Computed values

| formula | symmetry | case | functional | remark | formation enthalpy [eV/atom] | measured |
|---|---|---|---|---|---|---|
| MgSn5O6 (magnesium tin oxide) | Cm, No. 8 | - | PBEsol+D3(BJ) | doubtful: it includes the strain energy of another functional's geometry | -1.55 | - |
| TaNbCN | R3m, No. 160 | - | PET-OMAD-S (machine-learned potential) | - | -0.98 | - |
| InGa4As2Sb3 | I-4m2, No. 119 | - | DFT (LDA) | doubtful: it includes the strain energy of another functional's geometry | -0.13 | - |
| SnGe2 | Pnnm | - | vdW-DF | - | 0.30 | - |
| Li4Cl3Br | C2/m | - | DFT-PBEsol | - | -1.83 | - |
| ordered W0.5Mo0.5O3 | Cmm2, No. 35 | initial structure: Cmm2, variant 2 | SCAN | doubtful: a label or description may not fit the structure that was computed | -2.19 | - |
| Ru2PtNiAl4 | Pm | - | DFT-PBE | - | -0.43 | - |
| intermetallic CuAl3 | Pm-3m, No. 221 | - | optB88-vdW | - | -0.04 | - |
| PbFe2OS2 | Pmmn, No. 59 | - | DFT (LDA) | doubtful: it includes the strain energy of another functional's geometry | -0.68 | - |
| Mg3Pb3Zn2S8 (magnesium lead zinc sulfide) | C2/m, No. 12 | - | DFT (LDA) | doubtful: it includes the strain energy of another functional's geometry | -0.91 | - |
| ordered In0.75Ga0.25P | Pm, No. 6 | - | MACE-MPA-0+D3(BJ) (machine-learned potential) | - | -0.22 | - |
| BaGeCO | P3m1, No. 156 | - | SCAN | doubtful: it includes the strain energy of another functional's geometry | -0.67 | - |
| Fe3AlSi | Pm-3m | - | DFT-PBEsol | - | 0.47 | - |
| CdZnSeTe | I-4m2, No. 119 | - | DFT-PBE | - | -0.53 | - |
| Sc2AlInN4 (scandium aluminum indium nitride) | C2, No. 5 | - | DFT-PBE | doubtful: it includes the strain energy of another functional's geometry | -1.08 | - |
| Nb3Si4As2 | C222 | - | DFT (LDA) | doubtful: it includes the strain energy of another functional's geometry | -0.54 | - |
| molybdenum mononitride (MoN) | F-43m, No. 216 | - | PBE+D2 | doubtful: it includes the strain energy of another functional's geometry | -0.24 | MoN (phase not stated): formation enthalpy -0.369 eV/atom |
| Hf2N2O | P-3m1, No. 164 | - | SevenNet-0 (machine-learned potential) | - | -2.14 | - |
| copper(II) selenide (CuSe) | P6_3/mmc, No. 194 | - | PBEsol+D3(BJ) | doubtful: it includes the strain energy of another functional's geometry | -0.06 | CuSe (α, P63/mmc): formation enthalpy -39.5 kJ/mol (298 K) |
| Co3PdGeSi3 | R3 | - | DFT (r2SCAN) | doubtful: it includes the strain energy of another functional's geometry | -0.28 | - |
| ordered Zr0.5Ti0.5O2 | P4/mmm, No. 123 | - | DFT-PBEsol | doubtful: it includes the strain energy of another functional's geometry | -3.14 | ZrTiO4 (Pbcn): formation enthalpy -2024.1 kJ/mol (298 K) |
| HfTiC (hafnium titanium carbide) | R3m, No. 160 | - | PET-MAD-S 1.6 (machine-learned potential) | - | -0.73 | - |
| intermetallic PdNiSn2 | Pmn2_1, No. 31 | - | PET-OMat-S (machine-learned potential) | - | -0.33 | - |
| Hf2SSeTe2 | P3m1 | P3m1 order with 10% unlike pairs | PET-OMat-S (machine-learned potential) | doubtful: it includes the strain energy of another functional's geometry | -1.11 | - |